Computed values

* W (110) [Im-3m]/TmOI (001) [P4/nmm]: r²SCAN+rVV10 (remark: this method failed a lab check: work of separation) separation work 0.468 J/m^2